- La3N4H3 in I4mm: r²SCAN magnetic moment 0.00 μB per atom